First-principles data

Within r²SCAN, Pd5PtGeSi2 (space group Amm2) is found to have a heat of formation of -0.63 eV/atom.
Heusler InAu2Th was studied in r2SCAN+SOC (remark: doubtful: it includes the strain energy of another functional's geometry), where its heat of formation equals -0.71 eV/atom.
Within PET-OMat-S (machine-learned potential), WNbTaSi6 (space group Fmm2) is found to have a heat of formation of -0.38 eV/atom.
Within GGA-PBEsol, In2Ta3Se6 (space group R32) is found to have a heat of formation of -0.73 eV/atom.
Within BLYP, ZnAuPd3 (space group C2/c) (remark: doubtful: it includes the strain energy of another functional's geometry) is found to have a heat of formation of -0.22 eV/atom.
Within PET-OMat-S (machine-learned potential), ordered SrS0.2Se0.8 (space group I4/mmm) is found to have a heat of formation of -2.08 eV/atom.
Mo2V12SiGe (space group Fm-3) was studied in HSE (remark: doubtful: it includes the strain energy of another functional's geometry), where its heat of formation equals -0.24 eV/atom.
AlB3PSbAs2 (space group Cm) was studied in optPBE-vdW (remark: doubtful: it includes the strain energy of another functional's geometry), where its heat of formation equals 0.13 eV/atom.
Pd2Ni2Zn3 (space group R-3m) was studied in HSE (remark: doubtful: it includes the strain energy of another functional's geometry), where its heat of formation equals -0.36 eV/atom.
Within rev-vdW-DF2, Ti6Si2CF6 (space group P-31m) is found to have a heat of formation of -1.91 eV/atom.
Within r²SCAN, Cr2CaSrO8 (space group C2/m) is found to have a heat of formation of -2.43 eV/atom.
Ti3S5Te (space group P31m) was studied in PET-OMat-S (machine-learned potential) (remark: doubtful: it includes the strain energy of another functional's geometry), where its heat of formation equals -1.19 eV/atom.